1. TaWMo2 (P2/m), +2% biaxial strain in the (001) plane: EAM (force field) volume 16.6 Å³ per atom
2. Ba₂TiSnO₆ (#25), -0.8% axial strain in the [001] direction: r²SCAN volume 13.5 Å³ per atom